Task: estimate the r²SCAN (on a learned potential's structures, which DFT didn't relax again where its forces were small, with any size correction from that potential's own relaxations) result for Ca2Ge3O8 in No. 12 (ion: H, by: interstitial, directions: 3).
Answer: activation barrier for interstitial hydrogen migration in three dimensions 0.877 eV

Task: estimate the r²SCAN (on a learned potential's structures, which DFT didn't relax again where its forces were small, with any size correction from that potential's own relaxations) result for pseudowollastonite-type strontium metasilicate.
Answer: activation barrier for interstitial hydrogen migration in three dimensions 1.319 eV

Q: What does r²SCAN (on a learned potential's structures, which DFT didn't relax again where its forces were small, with any size correction from that potential's own relaxations) give for monoclinic zinc metasilicate pyroxene (remark: here with no correction for the supercell's size)?
A: The activation barrier for interstitial hydrogen migration in three dimensions is 0.922 eV.

Q: What does r²SCAN+U (on a learned potential's structures, which DFT didn't relax again where its forces were small, with any size correction from that potential's own relaxations) give for Zn2Fe(PO4)2 in No. 147 (ion: H, by: interstitial, directions: 3)?
A: The activation barrier for interstitial hydrogen migration in three dimensions is 1.064 eV.